Calculated properties

CrNi₃S₄ in #215 was studied in PET-OMat-S (machine-learned potential), where its ΔH_f equals -0.57 eV per atom.
Re₃SnS₄Te₄ in #160 was studied in r²SCAN, where its calculated E_gap equals 0.00 eV.
ZrTaNb₆ in #38 (+3.6% [001]/[010] shear strain) was studied in r²SCAN, where its electronic density of states near the Fermi level (within about 0.2 eV) equals 1.426 states/eV per atom, its strain-induced change in total energy equals 1.605 meV atom⁻¹ and its τ equals 0.801 GPa.
Within PBEsol, Sc₂Fe₂Zn in #71 is found to have a mean atomic volume of 15.3 Å3/atom.
Within SevenNet-0 (machine-learned potential), K₂ZrF₄Br₂ in #139 is found to have a mean atomic volume of 25.8 Å3/atom.
Within r²SCAN, Nb₂MoRu₄Ag in #123 (biaxially strained by -2% in the (001) plane) is found to have a length of lattice vector a of 4.285 Å, a lattice parameter c of 6.665 Å, a theoretical density of 10.77 g/cm^3, a ⟨d_NN⟩ of 2.688 Å, a smallest first-neighbour distance of molybdenum of 2.661 Å and a distance from molybdenum to the furthest atom in its first coordination sphere of 2.661 Å.
tetragonal perovskite SrSnO₃ (biaxially strained by -1.5% in the (001) plane) was studied in PBEsol, where its average electron effective mass equals 0.30 m_0.
Re₂SSeTe₂ in #160 was studied in LDA (remark: doubtful: it relaxed to a cell whose proportions differ from the given one's by over 8%), where its total magnetic moment per atom equals 0.00 Bohr magnetons per atom.
Within PBEsol, RbYIn₂Br₆ in #146 (+1.6% biaxial strain parallel to (101̄0), zero out-of-plane strain) is found to have a strain-induced change in total energy of 1.426 meV atom⁻¹ and an average in-plane stress (σ_xx + σ_yy)/2 (tensile > 0) of 0.405 GPa.
K₂PbCl₄ in #12 (biaxially strained by +0.8% in the (001) plane) was studied in PBEsol, where its calculated E_gap equals 3.21 eV.
Within HSE06@PBE, a sheet of Sb₂S₃ (ε = +1.6% along the shortest lattice translation, zero transverse strain) is found to have a calculated lowest direct bandgap of 2.088 eV.
C₃H₂₀N₄O₁₀ in #42 was studied in DD-RSH-CAM, where its calculated lowest direct bandgap equals 9.856 eV.
Within mBEEF, FeAl12 in Im-3 is found to have a calculated E_gap of 0.00 eV.
AgCoRhF₆ in #149 was studied in PET-OMat-S (machine-learned potential), where its K_0 equals 45 GPa.
Within rVV10, C₁₄H₁₀P₂ in #14 is found to have a ΔH_f of -0.01 eV per atom.
Hf₆CN₂ in #162 (biaxially strained by -1% in the (101̄0) plane) was studied in r²SCAN, where its lattice parameter c equals 5.159 Å, its theoretical density equals 13.19 g/cm^3, its ⟨d_NN⟩ equals 2.240 Å, its smallest first-neighbour distance of carbon equals 2.246 Å, its distance from carbon to the furthest atom in its first coordination sphere equals 2.269 Å and its ε_⊥ (normal to the (101̄0) plane) equals 0.466 %.
Within SevenNet-0 (machine-learned potential), VMnAl2 in P4/mmm (+3% biaxial strain in the (001) plane, other dimensions held) is found to have a strain-induced change in total energy of 19.56 meV atom⁻¹ and an average in-plane stress (σ_xx + σ_yy)/2 (tensile > 0) of 6.742 GPa.
NiAuAgIn in #216 was studied in BLYP, where its mean atomic volume equals 18.2 Å3/atom.
Within PBEsol, AuNi₄In in #65 is found to have a mean atomic volume of 12.9 Å3/atom.
TiPtAl₂ in #11 was studied in r²SCAN, where its mean atomic volume equals 15.2 Å3/atom.
PdNi₂Cd in #123 was studied in PBEsol+SOC, where its total magnetic moment per atom equals 0.25 Bohr magnetons per atom.
Rb2InGaAs2O in Cm (at 4 GPa) was studied in PBEsol, where its hole effective mass (harmonic mean over directions) equals 0.378 m_0.
K4Li2AlGaP4 in I222 (at 4 GPa) was studied in HSE06, where its calculated E_gap equals 2.66 eV.
CaHfN₂ in #129 was studied in PET-OMat-S (machine-learned potential), where its ΔH_f equals -1.49 eV per atom.
In the lab, AgBiS2 (phase not stated) shows a formation enthalpy of -0.3073 eV/atom (298 K, EMF). AgBiS₂ in #160 was studied in PET-MAD-S 1.6 (machine-learned potential), where its ΔH_f equals -0.21 eV per atom.
Within HSE06, Y₂Ir₄InGe₃ in #115 is found to have a mean atomic volume of 18.3 Å3/atom.
Sc3Pd2Hg in P4/mmm (on the lattice of Sc3Cu2Hg) was studied in HSE12s (remark: doubtful), where its electronic density of states near the Fermi level (within about 0.2 eV) equals 0.532 states/eV per atom.
Mg₃Cd₂BeSe₆ in #156 was studied in SG4, where its Debye temperature (elastic) equals 206.5 K.
YAuOTe in #67 was studied in PBEsol, where its ΔH_f equals -1.84 eV per atom.
Fe4Ni3 in I4/mmm was studied in PBEsol, where its mean atomic volume equals 11.0 Å3/atom.
Within HSE06, Sr₂FeTaO₆ in #225 (remark: doubtful: it includes the strain energy of another functional's geometry) is found to have a ΔH_f of -2.84 eV per atom.
Within WC, Al₂SnSe in #122 is found to have a ΔH_f of -0.23 eV per atom.